Calculated properties

Calculations on CdGa₆Te₁₀ (#5) with r2SCAN+rVV10 yield a formation energy per atom of -0.40 eV atom⁻¹.
With r²SCAN, we obtain for MgNb₂Al₄ (#139) a formation energy per atom of -0.17 eV atom⁻¹.
With r²SCAN, we obtain for TiVP (Pnma) a formation energy per atom of -1.18 eV atom⁻¹.
With r²SCAN, we obtain for NdPd₂Si (#62) a formation energy per atom of -0.95 eV atom⁻¹.
With r2SCAN+rVV10, we obtain for ZnIn₂S₄ (#160) a formation energy per atom of -0.76 eV atom⁻¹.
With r²SCAN, we obtain for MnFeGa (#123) a formation energy per atom of -0.14 eV atom⁻¹.
Calculations on La₂MgVO₆ (#148) with r²SCAN yield a formation energy per atom of -3.34 eV atom⁻¹.
Calculations on Cs₈Cd₇In₈RuF₄₈ (#8) with PBE0 yield a formation energy per atom of -2.62 eV atom⁻¹.
Calculations on Li₂Sn₂S₃ (#12) with r2SCAN+rVV10 yield a formation energy per atom of -0.91 eV atom⁻¹.
Calculations on Ag16Mg7SnO32 (I-4) with r²SCAN yield a formation energy per atom of -0.84 eV atom⁻¹.
With r²SCAN, we obtain for beta-Zn2P2O7 (C2/m) a formation energy per atom of -2.18 eV atom⁻¹. Experiment gives Zn2P2O7 (C2/c) a formation enthalpy of -600 kcal/mol (single crystal, 298.15 K).
Calculations on Sc₂RuIn (#123) with GGA-PBEsol yield a formation energy per atom of -0.59 eV atom⁻¹.
Calculations on VW₂O₈ (#12) with r2SCAN+rVV10 yield a formation energy per atom of -2.30 eV atom⁻¹.
Calculations on BaNi₂Al₃ (#191) with r²SCAN yield a formation energy per atom of -0.32 eV atom⁻¹.
Calculations on Dy₂MgSi₂ (#127) with r²SCAN yield a formation energy per atom of -0.79 eV atom⁻¹.
Calculations on Bi11CrF36 (C2) with GGA-PBEsol yield a formation energy per atom of -2.40 eV atom⁻¹.
With r²SCAN, we obtain for Zr6Ti4Al3Sb3 (P-62m) a formation energy per atom of -0.64 eV atom⁻¹.
With r²SCAN, we obtain for ZrNb₂C₂ (#71) a formation energy per atom of -0.74 eV atom⁻¹.
Calculations on Ca16YZr15O48 (P-1) with r2SCAN0 yield a formation energy per atom of -3.59 eV atom⁻¹.
With r2SCAN+rVV10, we obtain for ZnIn₃AsSe₄ (#1) a formation energy per atom of -0.65 eV atom⁻¹.
Calculations on Ga₅As₃Te₃ (#8) with HSE yield a formation energy per atom of -0.41 eV atom⁻¹.
With r2SCAN+rVV10, we obtain for Cs₈Cu₁₆PtV₇Se₃₂ (#1) a formation energy per atom of -0.78 eV atom⁻¹.
Calculations on CaCr4C4 (I4/m) with r²SCAN yield a formation energy per atom of -0.07 eV atom⁻¹.
With r²SCAN, we obtain for La₅Mn₅O₁₆ (#1) a formation energy per atom of -2.96 eV atom⁻¹.